Relaxed structures from a DFT study of interstitial C near the interface of amorphous HfO2 on amorphous In3GaZn2O8

They can include metastable forms and reference structures, such as a clean host or a free molecule. Learned potentials proposed many of the starting structures, and made any amorphous part.

A periodic cell (CGa20Hf80In60O320Zn40, charge +2), relaxed in HSE06:
521
Lattice="11 11 0 -11 11 0 0 0 26.6804" pbc="T T T"
O -3.053 12.022 0.007
In 1.738 9.153 0.247
O 4.36 5.655 0.301
In -9.241 9.278 0.255
O 4.431 16.741 0.339
O -5.97 11.067 0.545
O 4.054 11.179 0.588
O 3.496 8.173 0.662
O -7.502 8.288 0.686
Ga 0.87 15.151 0.727
Ga 0.825 4.053 0.755
In -1.338 1.798 0.904
O -0.47 5.402 0.942
C 6.176 9.238 0.898
O -0.528 16.528 0.876
O 7.153 10.05 1.037
In -1.347 12.912 0.951
Zn -5.858 12.918 1.112
Zn 4.816 12.882 1.091
O 0.313 18.867 1.141
O 0.41 7.815 1.165
O -3.508 9.69 1.461
O -3.962 16.37 1.491
O -3.983 5.447 1.574
O -2.086 7.393 1.613
Zn -4.024 7.605 1.557
In -1.306 9.437 1.78
In -1.187 20.382 1.764
O 0.582 2.56 1.915
O -10.218 10.274 1.88
O 0.837 10.252 1.858
In -9.02 11.987 1.885
O 1.951 16.168 1.915
O 1.928 5.024 1.989
In -6.15 9.582 1.969
O 0.588 13.74 1.966
In 3.634 6.398 2.066
In 4.436 9.567 2.147
In 3.7 17.576 2.078
Zn 6.831 7.248 2.198
O -2.323 18.619 2.223
Zn -3.72 11.444 2.269
In -2.063 16.277 2.346
In -2.087 5.298 2.381
Ga 0.724 6.439 2.403
O 9.136 11.296 2.361
In 1.727 12.043 2.432
O -7.393 13.187 2.431
Zn 5.916 15.15 2.38
Ga 0.748 17.532 2.409
O -1.681 11.439 2.49
O -4.517 13.308 2.529
O 6.332 13.277 2.454
Zn 7.18 11.456 2.557
O 3.482 13.216 2.569
Zn -4.998 15.141 2.568
O -1.858 3.192 2.742
O -5.637 7.709 2.781
O -1.847 14.234 2.766
O -7.856 10.463 2.938
O 5.137 7.597 2.967
O 2.138 7.35 3.219
O 2.136 18.452 3.209
Zn 3.022 3.78 3.35
O 2.998 10.474 3.312
Zn 3.011 14.944 3.307
O 4.618 16.089 3.419
O 4.594 4.991 3.497
O -5.19 10.755 3.535
O 5.698 10.704 3.581
O -0.454 16.909 3.642
O -0.494 5.985 3.687
In 1.576 20.331 3.744
In 1.453 9.153 3.803
O -0.724 9.137 3.899
Zn -6.747 11.886 3.867
O -0.645 20.164 3.913
In -0.025 3.331 4.018
Zn 4.262 11.986 3.966
Zn -3.213 13.455 4.012
Zn 7.729 13.561 3.955
In -0.019 14.539 4.026
O -3.11 16.615 4.232
O 0.611 1.274 4.319
O -3.091 5.641 4.274
O 0.661 12.355 4.323
In 9.895 11.13 4.522
In -1.852 18.452 4.525
In -1.071 11.162 4.551
In -5.25 6.606 4.671
In -1.785 7.405 4.674
O 1.808 3.975 4.787
In 5.562 6.563 4.824
O -3.736 8.128 4.82
O 7.139 8.08 4.809
O 7.941 11.696 4.828
O 1.847 15.07 4.789
O -2.994 11.703 4.964
In -4.382 9.96 5.323
In 6.539 9.902 5.375
O -7.57 12.321 5.501
O -1.25 3.651 5.635
O 3.47 12.378 5.617
O -3.953 14.11 5.705
O 7.02 14.108 5.67
O -1.225 14.679 5.659
O 3.807 17.936 5.67
O 3.7 6.877 5.786
O 1.769 9.211 5.836
O -9.172 9.337 5.789
Ga -2.942 4.67 5.88
Ga -2.933 15.677 5.864
In 2.521 5.197 6.3
O -6.28 9.728 6.304
In -9.512 12.071 6.268
In 1.521 12.147 6.308
In 2.599 16.303 6.28
O -4.707 5.528 6.358
O 4.673 9.69 6.383
O -4.707 16.511 6.397
Ga -7.663 8.49 6.541
O -0.344 11.049 6.53
O 10.573 11.021 6.527
O -1.187 18.903 6.455
O -1.159 7.918 6.564
Ga 3.277 8.457 6.626
Ga -6.774 11.415 6.914
In 7.611 12.435 6.91
Zn -5.515 14.584 6.921
Zn 5.478 14.583 6.915
Zn 0.225 20.145 6.938
Zn 0.238 9.161 7.031
Ga 4.232 11.394 7.01
In -3.405 12.434 6.988
O -3.577 10.363 7.205
O 7.437 10.374 7.172
O -5.462 12.572 7.404
O 5.57 12.561 7.42
O 3.807 4.239 7.538
O -2.209 5.287 7.473
O 0.947 5.49 7.533
O 3.823 15.279 7.532
O -2.224 16.297 7.474
O 0.99 16.527 7.498
In -0.472 3.932 7.684
In -0.446 14.981 7.684
O 0.819 2.224 7.918
O -8.291 11.276 7.912
O 2.683 11.254 7.95
O 0.834 13.265 7.946
Ga -1.882 18.048 7.894
Ga -1.876 7.019 7.959
O -1.955 2.296 8.06
O -1.927 13.309 8.073
Zn -4.666 6.047 8.185
Zn -4.629 17.036 8.225
O 2.831 19.095 8.265
O 2.805 8.082 8.357
In -0.722 11.58 8.586
In 10.272 11.562 8.577
O -3.485 7.542 8.744
O 7.517 7.575 8.711
O -4.687 15.07 8.828
O 6.321 15.07 8.818
O 0.445 20.74 8.826
O 0.432 9.76 8.894
Zn 1.43 6.701 9.028
Zn 1.453 17.729 8.998
In -3.995 9.645 9.088
In 7.023 9.671 9.083
O -0.62 7.013 9.309
O -0.629 18.026 9.252
Zn -5.596 12.312 9.431
Zn -8.893 12.924 9.364
Zn 2.1 12.94 9.4
In -8.423 9.774 9.525
Zn 5.437 12.337 9.457
In 4.29 4.455 9.59
In 2.557 9.775 9.583
O -6.004 10.382 9.568
O 5.023 10.402 9.556
In 4.296 15.456 9.584
O -1.996 10.038 9.744
O 9.021 10.042 9.727
O 7.299 12.247 9.742
O -3.722 12.262 9.702
In -2.996 3.348 9.769
O -0.989 4.219 9.805
O -5.738 6.402 9.843
O 5.261 6.405 9.85
In -2.988 14.364 9.752
O -0.972 15.232 9.793
O -7.037 13.441 9.892
O 3.973 13.443 9.894
Ga -0.523 19.791 10.243
O 2.637 5.653 10.271
Ga -0.54 8.794 10.292
O 2.649 16.659 10.254
O -0.587 1.194 10.523
O -0.591 12.193 10.531
O 1.283 8.035 10.749
O -8.708 11.435 10.738
O 1.287 19.029 10.693
Ga -1.219 5.891 10.799
O 2.292 11.448 10.767
Ga -1.211 16.908 10.759
In -4.006 7.041 10.996
In 6.994 7.06 11.003
In 3.759 7.184 11.125
O -3.001 16.272 11.147
In 3.777 18.175 11.137
O 1.637 2.959 11.195
O -3.005 5.255 11.178
O -4.394 9.05 11.151
O 6.638 9.074 11.153
In -2.506 11.587 11.241
O 1.639 13.964 11.191
O -1.858 7.654 11.348
In 8.521 11.574 11.267
O -1.845 18.661 11.315
O -7.464 9.136 11.539
O 3.564 9.148 11.53
Ga -5.867 10.117 11.532
Ga 5.157 10.127 11.531
In -0.4 3.021 11.591
In -0.4 14.03 11.586
O -2.494 2.696 11.786
O -2.498 13.705 11.761
Zn -10.255 11.383 11.859
Zn 0.733 11.373 11.865
In -7.455 12.91 11.925
In 3.557 12.912 11.936
O 4.036 4.067 12.093
In 2.018 4.776 12.127
O -0.227 9.684 12.116
O 4.043 15.065 12.101
In 2.025 15.785 12.104
O -0.209 20.687 12.077
O -0.141 5.224 12.184
O -5.593 11.873 12.203
O 5.421 11.88 12.213
O -0.133 16.238 12.153
O 5.385 6.753 12.542
O -5.598 6.739 12.55
In 1.288 8.305 12.819
In 1.323 19.329 12.77
Zn -2.948 4.204 12.923
Zn -2.956 15.222 12.887
O -2.974 10.69 12.999
O 8.059 10.689 13.036
In -1.901 8.798 13.104
In -1.877 19.79 13.08
O -0.179 1.519 13.171
O 2.582 6.588 13.193
O -0.177 12.523 13.158
O 2.599 17.6 13.158
Ga 4.967 5.096 13.259
Ga 4.977 16.084 13.274
O -8.392 12.013 13.569
O 2.622 12 13.57
O -5.811 9.852 13.657
O 5.2 9.854 13.659
O -4.611 15.094 13.769
O 6.392 15.084 13.803
O -0.328 7.48 13.892
O 1.234 14.938 13.943
O -0.298 18.5 13.85
O 1.227 3.935 13.97
Zn -5.135 8.05 13.971
Zn 5.87 8.05 13.971
O -3.28 7.751 14.127
O -3.274 18.718 14.066
Hf -4.634 11.399 14.191
Hf 6.367 11.405 14.211
Zn -7.628 10.376 14.329
Zn 3.375 10.354 14.331
O -1.816 4.61 14.445
Hf -0.034 5.572 14.398
O -1.8 15.6 14.394
Hf -0.025 16.59 14.354
O -8.768 8.775 14.649
Hf 1.189 2.032 14.703
O 2.224 8.757 14.676
Zn -1.198 11.737 14.696
Zn 9.785 11.747 14.707
Hf 1.201 13.038 14.673
O 4.322 5.288 15
O 4.334 16.299 15.012
O -5.782 12.915 15.072
O 5.227 12.924 15.093
Hf 3.142 6.978 15.348
Hf 3.149 18 15.329
O -10.5 10.973 15.402
O 0.503 10.955 15.384
O -2.905 11.408 15.37
O 8.083 11.431 15.406
Zn -2.707 17.713 15.55
Zn -2.701 6.71 15.578
O -0.564 2.455 15.685
O -6.093 7.978 15.671
O 4.896 7.969 15.661
O -0.547 13.439 15.652
Hf -5.155 14.884 15.741
O 1.484 5.92 15.848
Hf 5.839 14.885 15.775
O 1.495 16.926 15.792
O -5.12 10.753 16.166
O 5.854 10.752 16.165
O -8.532 13.397 16.242
O 2.486 13.378 16.211
O -0.984 16.954 16.234
O -0.99 5.937 16.294
O -7.871 10.729 16.289
O 3.12 10.713 16.286
O -3.491 13.786 16.34
O -3.998 5.412 16.405
O 7.497 13.789 16.412
Hf -1.738 14.865 16.401
O -4.028 16.435 16.368
Hf -1.752 3.875 16.471
Hf -9.616 9.737 16.655
Hf 1.371 9.736 16.658
Hf -6.627 12.21 16.829
Hf 4.35 12.201 16.832
O 7.657 7.936 17.042
O -3.334 7.914 17.086
Hf -5.153 8.931 17.19
Hf 5.824 8.928 17.187
O 2.519 18.828 17.249
O 2.526 7.827 17.3
Hf -3.185 11.899 17.289
Hf 7.807 11.905 17.331
O -6.274 14.375 17.329
O 4.683 14.388 17.346
O -0.183 8.277 17.394
O -0.185 19.293 17.368
O 0.129 4.096 17.643
O 0.155 15.114 17.565
Hf 0.665 17.419 17.612
Hf 0.648 6.406 17.67
O -1.501 10.655 17.669
O 9.507 10.679 17.684
Hf 2.004 3.301 17.931
Hf 2.025 14.303 17.889
O -1.737 13.059 18.215
O -2.36 15.634 18.193
O -1.749 2.05 18.315
O -2.368 4.623 18.285
O -5.018 12.254 18.294
O 5.949 12.259 18.313
Hf -3.912 17.012 18.331
Hf -1.948 19.798 18.322
Hf -3.914 6.01 18.368
O -5.665 7.372 18.409
O 5.322 7.381 18.413
Hf -1.935 8.785 18.367
O -6.463 9.885 18.523
O 4.508 9.89 18.516
O -3.739 10.012 18.514
O 7.234 10.019 18.485
O -9.689 10.637 18.481
O 1.303 10.666 18.465
O 2.196 5.174 18.709
O -7.605 12.89 18.665
O 3.365 12.878 18.663
O 2.217 16.173 18.671
O 0.889 13.13 19.098
O 0.915 2.097 19.151
Hf -0.502 11.552 19.216
Hf -0.493 0.543 19.253
Hf -7.349 8.136 19.337
Hf 3.599 8.143 19.323
O -4.989 15.803 19.349
Hf -5.713 13.972 19.407
Hf 5.242 13.979 19.434
Hf -0.936 14.666 19.383
O 5.997 15.794 19.37
O -2.613 18.163 19.448
Hf -0.953 3.655 19.48
O -0.313 5.856 19.547
O -2.645 7.157 19.522
O -0.281 16.883 19.455
O 1.491 7.707 19.747
O 1.546 18.702 19.693
O -0.965 9.46 20.033
Hf -5.009 10.694 20.043
Hf 5.915 10.719 20.009
Hf -8.427 11.631 20.044
O -0.997 20.466 20.041
Hf 2.502 11.656 20.066
O -4.136 13.397 20.483
O 6.81 13.387 20.519
Hf 1.557 5.78 20.63
O 3.636 6.584 20.629
Hf 1.574 16.761 20.581
O 3.671 17.576 20.634
O -8.199 9.678 20.711
O 2.741 9.688 20.726
O -6.419 12.007 20.7
O 4.504 12.034 20.719
O -1.182 12.942 20.675
O -2.251 15.492 20.709
O -1.125 1.908 20.791
O -2.229 4.445 20.858
O -5.829 9.041 20.909
O 5.14 9.053 20.901
O 0.571 3.962 21.008
O -10.28 11.154 20.983
O 0.652 11.178 20.984
O 0.487 15.023 20.982
O -6.644 14.65 21.12
O 4.297 14.686 21.138
Hf -1.623 17.322 21.078
Hf 0.794 20.042 21.135
Hf -1.682 6.33 21.169
Hf 0.747 9.077 21.215
O 7.439 10.671 21.25
O -3.578 10.669 21.401
O -8.585 12.894 21.671
O 2.267 12.945 21.661
O 0.193 17.956 21.834
O 0.134 6.949 21.919
Hf 0.468 2.131 22.006
Hf 0.288 13.178 22.036
Hf 7.415 14.444 22.021
Hf -3.475 14.458 21.954
O -2.893 18.605 21.989
Hf 4.433 5.465 22.146
O -2.864 7.692 22.103
Hf 4.435 16.479 22.176
O -4.553 5.232 22.36
Hf 8.391 9.523 22.436
O -4.542 16.174 22.381
O 2.305 5.583 22.515
O 2.317 16.603 22.482
Hf 3.984 9.07 22.564
Hf -6.998 9.155 22.567
Hf -6.751 13.138 22.625
Hf 4.079 13.135 22.627
Hf -2.64 9.613 22.703
O -0.599 20.321 22.734
O 2.042 8.488 22.827
O 2.065 19.545 22.784
O -0.626 9.439 22.876
O -2.098 16.423 23.038
O 4.148 11.008 23.083
O -6.734 11.057 23.125
O -2.126 5.454 23.167
O 4.914 7.261 23.199
O -4.733 13.332 23.249
O -6.11 7.393 23.259
O 6.029 13.396 23.264
O -2.065 13.668 23.275
O -2.475 2.74 23.587
O 0.43 11.856 23.642
O -6.86 15.057 23.606
O 4.023 15.08 23.626
Hf -3.726 6.69 23.729
O -10.204 11.621 23.683
Hf -3.719 17.627 23.683
Hf 1.465 17.851 23.738
O 0.304 3.134 23.773
Hf 1.32 6.801 23.793
O 0.444 14.372 23.763
O 7.283 8.743 24.043
O 8.797 10.786 24.072
O -3.673 8.74 24.233
O -2.267 10.954 24.327
O 3.131 12.836 24.542
Hf -1.278 15.275 24.5
Hf -1.336 4.166 24.589
O -7.7 12.905 24.584
Hf -0.321 21.229 24.569
Hf -3.394 12.724 24.701
O 4.044 9.084 24.756
O -7.184 9.229 24.839
Hf -0.228 10.284 24.766
O 0.025 16.942 24.826
O -0.053 5.804 24.942
O -5.215 5.823 24.971
O 2.868 6.255 24.994
O -4.792 11.217 24.97
O 2.895 17.299 25.026
Hf 7 13.235 25.077
O -5.087 16.905 25.069
Hf 1.189 1.887 25.242
O 0.557 8.296 25.221
Hf 3.914 11.046 25.181
O 6.004 11.316 25.19
Hf 1.112 13.033 25.168
O 0.681 19.485 25.229
Hf -6.801 11.15 25.259
O -2.495 17.393 25.401
O -2.623 6.518 25.503
Hf 4.479 7.271 25.536
O 1.872 10.654 25.489
O -2.924 14.568 25.494
Hf 3.867 4.195 25.562
Hf -6.451 7.438 25.58
Hf 7.591 10.126 25.556
Hf 3.921 15.368 25.575
O -2.93 3.794 25.839
Hf -3.584 9.913 26.043
O -0.094 0.533 26.13
O -0.363 3.099 26.203
O -0.181 11.8 26.223
O 5.361 14.006 26.213
O -0.361 14.305 26.199
Hf -0.84 18.125 26.192
O 2.166 3.474 26.293
Hf -0.907 7.123 26.343
O -1.552 9.242 26.256
O 8.116 12.077 26.347
O -5.641 14.152 26.345
O 2.242 14.534 26.298
O -1.639 20.141 26.255
Zn -4.019 5.287 26.384
Zn -4.227 15.707 26.353
O -4.887 8.327 26.54
O 6.248 8.503 26.535
O -8.578 11.314 26.472
